We ran transition-state theory on rev-vdW-DF2//r2SCAN+rVV10 on the reaction O-H* + MoCl5 → O-MoCl4* + HCl on methyl-terminated amorphous SiO₂ with residual OH (2.8 Si-CH₃ and 1.4 OH per nm²), a model of SiOCH (1.45 nm² cell, gas at 10 Pa) (remark: not checked against measurements; one patch of a glass that a learned potential made; the slab may have a lower form) and found that its Ea for desorption of the gaseous product (Arrhenius, 250 °C) is 0.19 eV and its log10 of the desorption rate constant of the gaseous product in s⁻¹ at 250 °C is 12.2.